Mg2Nb3O8 in C2/m by r2SCAN meta-GGA -> mean Nb-site bond distance (CN = 6) 2.063 angstrom
HfNbSe2Te2 in No. 8 by r2SCAN+D3(BJ) -> mean Nb-site bond distance (CN = 6) 2.720 angstrom
ZrW2NbC4 in C2/m by r2SCAN meta-GGA -> mean Nb-site bond distance (CN = 6) 2.244 angstrom